Simulation summary

r2SCAN meta-GGA run on heavily lead-doped ZnO (P63mc, 6.25% of the zinc replaced, 2.6×10²¹ dopant atoms/cm³), without spin-orbit coupling, periodic arrangement of neutral dopant atoms, undoped bulk r2SCAN cell dimensions (remark: not checked against measurements) finished: relative conduction band velocity at EF assuming one electron per dopant (doped over undoped, with the dopant-array band-folding correction) = 0.89, conduction-band unfolding weight at the nominal Fermi energy for one electron per impurity = 61 %, contribution of lead orbitals to the conduction band at the hypothetical Fermi surface for one electron per dopant = 9.3 %, conduction-band character from the original atom on the dopant site before substitution, at the one-electron-per-dopant Fermi level = 2.6 %
DD-r2SCAN run on monoclinic ZrO2 [P21/c, #14], selenium-on-oxygen substitution (Se_O), 3-fold Zr-coordinated O site, mean distance 2.09 Å, total magnetic moment 0 μB for q = +4 and 1 μB for q = +3, metastable configuration for q = +4 (remark: it has rearranged away from the named sites; one charge is never the lowest (negative U); such barriers missed their lab check, and real ones can be far lower) finished: Eb,n (classical, CC diagram, q = +4 before capture) = 2.06 eV, Marcus electron-capture barrier, q = +4 = 0.38 eV